| Formula | Symmetry | Case | Method | Remark | Result |
|---|---|---|---|---|---|
| Zr4Zn3Al | P4/mmm, No. 123 | (110) slab, t_film = 8.6 Å | PBEsol | - | near-Fermi-level density of states (DOS, window half-width ≈ 0.2 eV) 0.953 states/eV per atom |
| Fe7Co | I4/mmm | Pt substituting for Fe (site 1 of 3), 1 in 28 | BEEF-vdW | - | near-Fermi-level density of states (DOS, window half-width ≈ 0.4 eV) 0.761 states/eV per atom; electron spin polarization in an energy window around EF 3.34 %; total magnetization of the cell 73.79 μ_B; highest spin moment of any atom 2.583 μ_B |
| Ca2AlGeAs | P21/m | (010) surface, 4.2 Å film | HSEsol | - | VBM depth below vacuum 3.64 eV |
| Ag8Cu | P-31m, No. 162 | - | PBEsol | - | bulk modulus B 123 GPa |
| Ni8Pd2AlGa5 | I4/mmm, No. 139 | - | PBEsol | - | near-Fermi-level density of states (DOS, window half-width ≈ 0.4 eV) 0.426 states/eV per atom; ΔE_mix vs. P4/mmm Ni4PdAl3 and P4/mmm Ni4PdGa3 -2.254 meV per atom |
| CaPt3Al2 | P6/mmm, No. 191 | neutral Vac_Pt, vs. pure elements, 36 atoms/cell | r²SCAN+SOC | doubtful: it includes the strain energy of another functional's geometry | E_f 2.51 eV |
| NbPtB | Cmcm, No. 63 | - | r2SCAN | - | near-Fermi-level density of states (DOS, window half-width ≈ 0.4 eV) 0.379 states/eV per atom |
| WPd2 | Immm, No. 71 | - | PET-OMat-S (machine-learned potential) | - | frequency of the lowest Γ-point optical mode (negative values denote imaginary frequencies) 107.6 cm-1 |
| LuScTa2O8 | P2, No. 3 | - | MACE-MPA-0+D3(BJ) (machine-learned potential) | - | transverse sound velocity vt of the polycrystalline aggregate 2.770 km/s; elastic-constant Debye temperature TD 402.4 K |
| Pd7Au5 | C2/m, No. 12 | (100) slab, t_film = 12.8 Å | r2SCAN | - | work function 5.21 eV |
| YWN3 | Ama2, No. 40 | (100) slab, t_film = 5.6 Å | HSE06 | - | surface energy per unit area 1.53 J/m² |
| Rb2CdO2 | Pbcn | (001) surface, 6.3 Å film | SG4 | - | VBM depth below vacuum 2.01 eV |
| scheelite HfGeO4 | - | (101) slab, t_film = 4.4 Å | PBEsol | - | VBM depth below vacuum 7.09 eV |
| Zr2V3Ir | R-3m, No. 166 | - | HSE06 | - | calculated E_gap 0.00 eV |
| RbLi2SbBr6 | R-3, No. 148 | Pb_Sb, 1 in every 4 substituted | HSE06 | - | ΔE_sub 0.17 eV |
| Ti3AlC2 | P6_3/mmc, No. 194 | Ge_C, 1 in every 16 substituted | PET-MAD-S 1.6 (machine-learned potential) | - | ΔE_sub 3.82 eV |
| ordered CdSe0.5Te0.5 | Pmn2_1, No. 31 | - | HSE06@PBE | - | calculated E_gap 1.10 eV |
| CoPtNi2 | I-4m2, No. 119 | - | r2SCAN | - | average volume per atom 12.0 Å3/atom |
| ZrCo4P2 | P42/mnm | (001) surface, 5.2 Å film | PBEsol | - | net spin moment 0.29 μB per atom |
| SrPtAl6 | P4/mmm, No. 123 | - | revTPSS | - | near-Fermi-level density of states (DOS, window half-width ≈ 0.4 eV) 0.295 states/eV per atom |
| Sr2ZnWO6 | I4/m, No. 87 | - | vdW-DF3-opt1 | - | calculated Eg^dir 3.364 eV |
| Hf2SnSSe5 | P3m1, No. 156 | neutral Vac_Se (site 3 of 5), periodic cell with 36 atoms | r²SCAN+D3(BJ) | - | mean radial shift ⟨Δr⟩ of the defect's first neighbours (negative if inward) 0.017 Å; maximum atomic displacement in the host lattice 0.596 Å |
| Ta3Se12I | P4/mnc, No. 128 | - | r2SCAN | - | bulk modulus B 19 GPa |
| LuCo2Ge2 | I4/mmm, No. 139 | - | HSE06 | - | calculated E_gap 0.00 eV |
| In2GaAlTe4 | C2, No. 5 | (100) slab, t_film = 17.6 Å | WC | - | conduction band minimum below the vacuum level 3.95 eV |
| Zr2MoAu | P4/mmm, No. 123 | - | PBEsol | - | frequency of the lowest Γ-point optical mode (negative values denote imaginary frequencies) 104.4 cm-1 |
| double perovskite Sr2InSbO6 | - | Cl_O (site 3 of 3), 1 in every 24 substituted | AM05 | doubtful: it includes the strain energy of another functional's geometry | ΔE_sub 2.54 eV |
| Zr6B2CS3 | P-1 | - | OFR2 | - | near-Fermi-level density of states (DOS, window half-width ≈ 0.4 eV) 0.336 states/eV per atom |
| Ti2Nb2C3N | R-3m, No. 166 | - | r2SCAN | - | a 3.100 Å; unit cell dimension c 30.45 Å |
| ordered Hg0.2Zn0.8Te | I-4m2, No. 119 | As_Te (site 1 of 3), 1 in every 25 substituted | r²SCAN+D3(BJ) | - | calculated widest gap in the density of states around EF 1.130 eV; calculated energy of the lowest unoccupied state relative to the highest occupied state 0.000 eV |
| Mg2VI6 | C2/m, No. 12 | isolated sheet, 2-layer-thick film | rVV10 | - | average electron effective mass 1.59 m0 |
| Ag3PSe4 | Pmn2_1, No. 31 | - | r2SCAN | - | a 7.962 Å; b-axis length 7.340 Å; unit cell dimension c 6.675 Å; crystallographic density Dx 5.708 g/cm3; average distance from each atom to its closest neighbor 2.375 Å; shortest interatomic distance d_min 2.225 Å |